{"compound": "Cs2Mg2Si2O7", "space_group": "P-31m, No. 162", "method": "GW (G0W0 from r²SCAN)", "calculated band gap [eV]": 7.19}
{"compound": "Ga3Al2N2P3", "space_group": "R3m, No. 160", "method": "SevenNet-l3i5 (machine-learned potential)", "bulk modulus [GPa]": 86}
{"compound": "ordered AlP0.75As0.25", "space_group": "Amm2, No. 38", "method": "LDA", "longitudinal speed of sound in a polycrystal [km/s]": 7.301, "transverse speed of sound in a polycrystal [km/s]": 4.136, "elastic Debye temperature [K]": 499.8}
{"compound": "GeTiO4", "space_group": "Cc, No. 9", "system": "+1% biaxial strain in the (100) plane", "method": "SevenNet-0 (machine-learned potential)", "remark": "without LO-TO splitting", "highest zone-center phonon frequency [cm-1]": 985}
{"compound": "Nb2PdC", "space_group": "R-3m, No. 166", "method": "PBEsol", "formation energy [eV/atom]": -0.47}
{"compound": "laitakarite (Bi4Se2S)", "system": "at 1.5 GPa", "method": "r²SCAN+rVV10", "volume [Å³/atom]": 28.8}
{"compound": "HfMoN", "space_group": "P4/nmm, No. 129", "method": "HSE06", "bulk modulus [GPa]": 276}
{"compound": "LaCo2BGe", "space_group": "I4mm, No. 107", "method": "PBEsol", "density of states within about 0.2 eV of the Fermi level [states/eV per atom]": 0.570, "shear modulus (Hill average) [GPa]": 71.16, "Young's modulus (Hill average) [GPa]": 179.0, "elastic constant C11 [GPa]": 233.0, "elastic constant C12 [GPa]": 97.90, "elastic constant C13 [GPa]": 88.49}
{"compound": "PtInSn", "space_group": "F-43m, No. 216", "method": "PBEsol", "elastic Debye temperature [K]": 209.4}
{"compound": "Sn2TaNbO7", "space_group": "Cm, No. 8", "system": "+2% uniaxial strain along [001]", "method": "r²SCAN", "remark": "doubtful: two programs disagree under PBEsol", "longest distance from Sn to its first shell of neighbours [Å]": 2.670}
{"compound": "Ca2AuCuP2", "space_group": "P-6m2, No. 187", "method": "PBEsol", "bulk modulus [GPa]": 79}
{"compound": "Fr2Mn2BrCl5", "space_group": "Amm2, No. 38", "method": "AM05+U", "remark": "not the ground state", "largest spin moment on one atom [μB]": 4.609}
{"compound": "BaZrF6", "space_group": "Cmme", "system": "+3% biaxial strain in the (001) plane, other dimensions held", "method": "HSE06", "mean distance to the nearest neighbour [Å]": 2.179, "shortest distance from Zr to its first shell of neighbours [Å]": 2.032, "longest distance from Zr to its first shell of neighbours [Å]": 2.293}
{"compound": "W2CGe", "space_group": "R3m, No. 160", "method": "SevenNet-0 (machine-learned potential)", "lowest optical phonon at the zone centre (negative if imaginary) [cm⁻¹]": 76.95}
{"compound": "PtRh3", "space_group": "Cmmm", "system": "on the lattice of PtPd3", "method": "LDA", "density of states within about 0.2 eV of the Fermi level [states/eV per atom]": 1.583, "mean Fermi velocity [10⁵ m/s]": 3.919}
{"compound": "CaScTaPt2", "space_group": "I-4m2, No. 119", "method": "PET-MAD-S 1.6 (machine-learned potential)", "formation energy [eV/atom]": -0.82}
{"compound": "K3GeSe3", "space_group": "C2/m, No. 12", "system": "-1.2% biaxial strain in the (010) plane", "method": "r²SCAN", "lowest optical phonon at the zone centre (negative if imaginary) [cm⁻¹]": 50.91, "mean electronic relative permittivity": 4.063, "long-wavelength refractive index (mean over directions)": 2.016}
{"compound": "Ba2Y2Ag2SeS5", "space_group": "Cm", "method": "PBEsol", "remark": "doubtful", "mean electronic relative permittivity": 7.272, "long-wavelength refractive index (mean over directions)": 2.697}
{"compound": "CsSiTe3", "space_group": "P-1, No. 2", "method": "HISS+SOC", "remark": "without LO-TO splitting", "highest zone-center phonon frequency [cm-1]": 415}
{"compound": "BaAgSi", "space_group": "P63/mmc, No. 194", "method": "PET-OMat-S (machine-learned potential)", "volume [Å³/atom]": 28.6}
{"compound": "Y2In2GaN5", "space_group": "R-3m, No. 166", "method": "PBEsol", "elastic Debye temperature [K]": 448.7}
{"compound": "ordered In0.5Ga0.5F3", "space_group": "R-3, No. 148", "method": "HSE06", "calculated smallest direct gap [eV]": 7.069}
{"compound": "Sr4ZrPb3O12", "space_group": "P-1, No. 2", "method": "PBEsol", "longitudinal speed of sound in a polycrystal [km/s]": 5.397, "transverse speed of sound in a polycrystal [km/s]": 2.909, "elastic Debye temperature [K]": 397.5}
{"compound": "YAgIn5", "space_group": "P4/mmm, No. 123", "method": "PBEsol", "bulk modulus [GPa]": 62}